DFT results

rVV10 gives cubic C1 Th1 [Fm-3m] (on the lattice of ThN) an incompressibility of 180 GPa. Measurements on unstrained C1 Th1 (Fm-3m) find a bulk modulus of 109 GPa.

DFT (PBEsol) gives trigonal In1 N2 Sc1 [P3m1] an incompressibility of 139 GPa.